Crystal & Symmetry & Case & Theory & Remark & Result \\
\hline
TiSi & Pnma & free-standing 1.02 nm diameter [010] nanowire, 20 atoms per repeat, as Ti10Si10 & PBEsol on rescaled r²SCAN geometries & - & maximum magnetic moment per atomic site 0.57 Bohr magnetons; minimum local magnetic moment (negative if antiparallel to the largest) -0.50 Bohr magnetons; sum of local magnetic moments per 20-atom cell 0.31 Bohr magnetons \\
trigonal intermetallic Cu$_2$Al$_3$ & P$\bar{3}$m1, #164 & free-standing 1.06 nm diameter [2-1-10] nanowire, 25 atoms per repeat, as Al15Cu10 & r2SCAN & magnetic here, unlike the bulk, perhaps spuriously; not relaxed again in its lowest spin state; another spin state competes & maximum magnetic moment per atomic site 0.08 Bohr magnetons; minimum local magnetic moment (negative if antiparallel to the largest) -0.08 Bohr magnetons; sum of local magnetic moments per 25-atom cell 0.03 Bohr magnetons \\
hexagonal Co & P6$_3$/mmc, #194 & cleavage through a sheet of Cr on Co sites in the (0001) plane, 4.78 Cr per nm² or 1 per 4 primitive cells of the plane, neutral cell, cut between atomic planes 1.98 Å apart & PBEsol & - & max. atomic magnetic moment (rigid opening displacement δ = 2.2 Å) 2.23 Bohr magnetons; maximum local magnetic moment at large rigid separation 2.26 Bohr magnetons \\
Os2Al3 & I4/mmm & free-standing 0.22 nm thick (110) film, 1 atomic layer & r2SCAN & magnetic here, unlike the bulk, perhaps spuriously & maximum magnetic moment per atomic site 1.10 Bohr magnetons; minimum local magnetic moment (negative if antiparallel to the largest) -0.01 Bohr magnetons; sum of local magnetic moments per 5-atom cell 2.17 Bohr magnetons \\
Rh & Fm-3m & free-standing 1.14 nm thick (100) film, 6 atomic layers, with 6.9 Cl atoms/nm² adsorbed in an ordered layer on the top face & PBEsol on rescaled r²SCAN geometries & functionals differ widely on its moments & maximum magnetic moment per atomic site 0.00 Bohr magnetons \\
Mo & Im-3m & cleavage through a sheet of S on Mo sites in the (100) plane, 2.52 S per nm² or 1 per 4 primitive cells of the plane, neutral cell, cut between atomic planes 1.58 Å apart & r2SCAN & r2SCAN probably overstates the clean faces' magnetism & max. atomic magnetic moment (rigid opening displacement δ = 2.2 Å) 0.70 Bohr magnetons; maximum local magnetic moment at large rigid separation 1.04 Bohr magnetons \\
orthorhombic hafnium silicide HfSi$_2$ & Cmcm, #63 & free-standing 0.58 nm diameter [001] nanowire, 6 atoms per repeat, as Hf2Si4 & PBEsol on rescaled r²SCAN geometries & - & maximum magnetic moment per atomic site 0.00 Bohr magnetons \\